LiMnIrO₆ [P312, no. 149], (11-20) face, 7.5 Å slab by r2SCAN+rVV10 (remark: doubtful) => IP 6.8 eV
YScO₃ [R-3, no. 148], (10-11) face, 18.2 Å slab by HSE03+SOC => conduction band minimum below the vacuum level 1.3 eV
Ba4Ta2O9 [P63/m], Se substituting for O (4-fold site), 1 in 18 by DFT-r2SCAN => ΔE_sub 2.5 eV
Co [Fm-3m, no. 225], (111) face, 10.0 Å slab by DFT-HSE06 (remark: doubtful: it includes the strain energy of another functional's geometry) => E_surf 2.3 J/m2 [measured: Co (Fm-3m): mean surface energy = 1.95 J/m² (solid at melting point)]
SrNi2P2 [I4/mmm], (100) surface, 11.7 Å film by DFT-HSE06 => DOS near EF (about ±0.2 eV) 0.427 states/eV per atom
W2Mo2S5Te3 [Pm], Bi substituting for Te (site 1 of 3), 1 in 6 by optB88-vdW => computed widest DOS gap near the Fermi level EF 0.409 eV, computed occupied-unoccupied gap 0.000 eV
BaPdAg [P-6m2, no. 187] by r2SCAN+D3(BJ) => DOS near EF (about ±0.4 eV) 0.341 states/eV per atom
Ti₂Pd₂Ni₂InAl [P-4m2, no. 115], neutral vacancy on the Ti sublattice (VTi) (8-fold site), supercell size: 32 atoms, reference: pure elements by DFT-PBEsol => energy of formation 2.2 eV
ordered In₀.₇₅Ga₀.₂₅Sb [I-42m, no. 121] by DFT-HSE06 => computed widest DOS gap near the Fermi level EF 0.405 eV, computed occupied-unoccupied gap 0.405 eV
AlInB₈P₆Sb₄ [Pm, no. 6] by r2SCAN+rVV10 => computed VBM–CBM gap 0.3 eV
V₃AsN [Cmcm, no. 63], (110) face, 5.9 Å slab by r2SCAN+D3(BJ)-ATM => DOS near EF (about ±0.2 eV) 0.751 states/eV per atom
AlGaP2Te4Se4 [P1] by SCAN (remark: doubtful) => hole effective mass (harmonic mean over directions) 0.498 m_e
Ba₃NF₃ [P2₁/m, no. 11], (010) face, 6.0 Å slab by DFT-r2SCAN => nearest-neighbor distance averaged over all atoms 2.530 angstrom, film thickness t from the outermost nuclear positions 6.758 angstrom, minimum interatomic distance 2.431 angstrom
Sc4Zr [I4/m] by DFT-r2SCAN => enthalpy of formation 0.0 eV atom⁻¹
Ti3AlB4 [Pmmm], neutral B vacancy (8-fold site), 32-atom cell, from the pure elements by DFT-PBEsol => energy of formation 3.0 eV
MgYPt₂ [Fm-3m, no. 225], neutral vacancy on the Y sublattice (VY), supercell size: 32 atoms, reference: pure elements by DFT-HSE06 (remark: doubtful: it includes the strain energy of another functional's geometry) => energy of formation 3.6 eV